DFT results

With HSE06, we obtain for an O vacancy with added H near the interface of amorphous SiO2 on amorphous InGaZnO4 (6.3 Å into the amorphous InGaZnO4 from interface 2) (remark: one site in one model; an unsure charge correction; a lower structure may be missing; the passivant doesn't stay bonded at the defect; not checked against measurements) a binding energy (positive if bound) relative to interstitial H 6.0 Å into the amorphous InGaZnO4 (Fermi level at the VBM of amorphous InGaZnO4) of -0.07 eV, a binding energy (positive if bound) relative to interstitial H 6.0 Å into the amorphous InGaZnO4 (Fermi level at mid-gap of amorphous InGaZnO4) of -0.07 eV and a binding energy (positive if bound) relative to interstitial H 6.0 Å into the amorphous InGaZnO4 (Fermi level at the CBM of amorphous InGaZnO4) of -0.07 eV.